AuSn [P21/m] was studied in AM05 (remark: doubtful: it includes the strain energy of another functional's geometry), where its ΔE relative to P63/mmc equals 27.95 meV/atom.
Within rev-vdW-DF2, ordered ScTe0.5Se0.5 [R3m, No. 160] (remark: doubtful: it includes the strain energy of another functional's geometry) is found to have a ΔE relative to P63/mmc of 42.55 meV/atom.
Within HISS+SOC, WRu3 [Pmmn, No. 59] (remark: doubtful: it includes the strain energy of another functional's geometry) is found to have a ΔE relative to P63/mmc of 25.78 meV/atom.
VIr3 [Pmmn, No. 59] was studied in hybrid DFT (HSE06) (remark: doubtful: it includes the strain energy of another functional's geometry), where its ΔE relative to P63/mmc equals 70.43 meV/atom.
boron nitride [P-6m2, No. 187] was studied in rVV10, where its ΔE relative to P63/mmc equals -0.24 meV/atom.
MoRu3 [Pmmn, No. 59] was studied in MS-PBEl (remark: doubtful: it includes the strain energy of another functional's geometry), where its ΔE relative to P63/mmc equals 19.98 meV/atom.
magnesium carbodiimide [R-3m, No. 166] was studied in DFT-PBEsol, where its ΔE relative to P63/mmc equals -0.83 meV/atom.
Ti3Al [I4/mmm] was studied in MEAM (force field), where its ΔE relative to P63/mmc equals 72.39 meV/atom.
Within DFT (r2SCAN), MgO [F-43m] is found to have a ΔE relative to P63/mmc of 90.35 meV/atom.